{"compound": "AgCu5Pt2", "space_group": "Cmmm", "system": "-1.5% (010) biaxial strain", "method": "DFT-LDA", "remark": "doubtful", "density of states within about 0.2 eV of the Fermi level [states/eV per atom]": 0.378}
{"compound": "GaGeLi", "space_group": "P63mc", "system": "-2% (0001) biaxial strain", "method": "DFT (PBEsol)", "remark": "doubtful", "density of states within about 0.2 eV of the Fermi level [states/eV per atom]": 0.061}
{"compound": "BiGaPd3S2", "space_group": "R-3m", "system": "+3% (10-10) biaxial strain", "method": "DFT (PBEsol)", "density of states within about 0.2 eV of the Fermi level [states/eV per atom]": 0.421}
{"compound": "gamma-CuTi", "space_group": "P4/nmm", "method": "LAK", "density of states within about 0.2 eV of the Fermi level [states/eV per atom]": 0.544, "mean Fermi velocity [10⁵ m/s]": 3.988}
{"compound": "NiAs-type nickel bismuthide", "method": "DFT (PBE)", "density of states within about 0.2 eV of the Fermi level [states/eV per atom]": 0.675, "mean Fermi velocity [10⁵ m/s]": 5.839}
{"compound": "Al2In3NSb4", "space_group": "R3m", "system": "at the lattice parameters of In3Al2NAs4", "method": "DFT (PBEsol)", "remark": "doubtful", "density of states within about 0.2 eV of the Fermi level [states/eV per atom]": 0.127}
{"compound": "Ba2MoO6Zr", "space_group": "Fm-3m", "method": "DFT-LDA", "density of states within about 0.2 eV of the Fermi level [states/eV per atom]": 0.378}
{"compound": "Pt3Cd3Ga2", "space_group": "Pmm2", "method": "WC", "density of states within about 0.2 eV of the Fermi level [states/eV per atom]": 0.341}
{"compound": "AuIrLa2Si2", "space_group": "Imm2", "system": "under uniaxial strain of +3% in the [100] direction", "method": "optB88-vdW", "density of states within about 0.2 eV of the Fermi level [states/eV per atom]": 0.664}
{"compound": "NbS2Te2W", "space_group": "P-6m2", "system": "-3.6% biaxial (0001) strain at constant perpendicular cell length", "method": "rev-vdW-DF2", "density of states within about 0.2 eV of the Fermi level [states/eV per atom]": 0.575, "energy relative to the unstrained cell [meV/atom]": 34.43, "mean in-plane stress, positive in tension [GPa]": -7.716}
{"compound": "lanthanum iron oxide", "space_group": "Pm-3m", "method": "DFT (PBE)", "density of states within about 0.2 eV of the Fermi level [states/eV per atom]": 0.485, "spin polarisation near the Fermi level [%]": -64.12, "largest spin moment on one atom [μB]": 2.364, "expt.": "LaFeO3 (Pnma): ordered moment = 4.6 μB (for Fe)"}
{"compound": "CTaV", "space_group": "P3m1", "method": "vdW-DF-C09", "density of states within about 0.2 eV of the Fermi level [states/eV per atom]": 0.375, "mean Fermi velocity [10⁵ m/s]": 2.686}